Computed values

DyRhSb [Pnma], (210) facet by DFT-r2SCAN → surface energy 1.21 J/m²
ZrSi2O6 [C2/c] by DFT-r2SCAN → calculated least direct gap 5.67 eV
Cu<sub>4</sub>CdP<sub>10</sub> [R3m], neutral copper-site vacancy by DFT-r2SCAN → change of the net moment by a vacancy 0.00 μB
Sc<sub>3</sub>RhZn<sub>2</sub> [Cmmm] by DFT-r2SCAN → shear modulus 50 GPa, Young's modulus 129 GPa
HfCo<sub>3</sub>Si<sub>2</sub> [Pmmn] by DFT-r2SCAN (remark: the magnetic order is undecided) → largest atomic moment 0.97 μB, magnetisation 0.00 T, size of the spin polarisation at Fermi level 0.00 %, lead of parallel spins over the best other order -1 meV per magnetic atom
α-niobium subcarbide [Pnma], (211) facet by DFT-r2SCAN → surface energy 2.93 J/m²
CaGdMg<sub>2</sub> [P4/mmm], (001) facet by r²SCAN+rVV10 → work function 3.10 eV
Mg<sub>32</sub>Pt<sub>16</sub>GaSn<sub>15</sub> [Fmm2] by DFT-r2SCAN → density 7.70 g/cm³, energy above competing phases 16 meV/atom, cohesive energy 3.69 eV/atom, states at Fermi level 0.17 per eV per atom
MgWO4 [C2/m] by DFT-r2SCAN → density 5.60 g/cm³, energy above competing phases 45 meV/atom, cohesive energy 6.12 eV/atom [measured: MgWO4 (P2/c): density = 6.89 g/cm³]
Ca<sub>3</sub>GeSi<sub>2</sub>O<sub>9</sub> [P-1] by DFT-r2SCAN → shear modulus 47 GPa, Young's modulus 120 GPa
Ca<sub>24</sub>Co<sub>5</sub>ScO<sub>36</sub> [P-3] by r²SCAN+U → shear modulus 63 GPa, Young's modulus 162 GPa
Ba7CrTi20O36 [P1] by r²SCAN+U (remark: the magnetic order is undecided) → net moment 0.00 μB per atom
silver metagermanate [P2<sub>1</sub>2<sub>1</sub>2<sub>1</sub>], sulfur interstitial by the study of a defect (r²SCAN, against HSE06's band edges) → defect's formation energy in mid-gap, under the growth that favours it 7.19 eV, interstitial's formation energy in mid-gap, from its element 1.58 eV
BaInPb [P6<sub>3</sub>/mmc] by r²SCAN+rVV10 → bulk modulus 34 GPa
Ni2DyAs2 [I4/mmm], (103) slab by PET-MAD → adsorption energy of whole CH4 by a learned potential, which relaxed the structures -0.22 eV
Sc<sub>2</sub>Rh<sub>3</sub>Ga [P-3m1], (10-14) facet by DFT-r2SCAN (remark: on (10−14), next to Rh and Sc) → energy of CH4's fragments side by side in r2SCAN -0.79 eV
YVO4 [I41/amd] by r²SCAN, with faces that a learned potential relaxed and DFT didn't → formation energy of a 5 nm particle, from slabs that a learned potential relaxed and DFT didn't -3.197 eV per atom
Ga3RuBa [Pm-3m] by DFT-r2SCAN → density 6.58 g/cm³, energy above competing phases -52 meV/atom, cohesive energy 3.90 eV/atom, states at Fermi level 0.56 per eV per atom
MgCdSi<sub>2</sub>As<sub>4</sub> [I-4], substitutional potassium on the cadmium site by r²SCAN, against HSE06's band edges → defect's donor level, below the conduction-band bottom 1.42 eV, defect's acceptor level, above the valence-band top 0.61 eV, defect's deepest level, from the nearer band edge 0.61 eV, peak of the defect's emission 0.90 eV, defect's classical barrier to capture 0.54 eV
Y<sub>3</sub>GaSi<sub>3</sub> [Imm2] by DFT-r2SCAN → shear modulus 69 GPa, Young's modulus 165 GPa
La<sub>10</sub>MgTi<sub>7</sub>O<sub>30</sub> [P3] by DFT-HSE06 → calculated least direct gap 3.88 eV
half-Heusler TiFeSb, spin-restricted by DFT-r2SCAN → volume 17.0 Å³ per atom
divanadium carbide [P-3m1] by DFT-r2SCAN → shear modulus 102 GPa, Young's modulus 267 GPa
Rb<sub>2</sub>SnAs<sub>2</sub>Se<sub>6</sub> [P-3] by G0W0 from r²SCAN → calculated band gap by G0W0 1.40 eV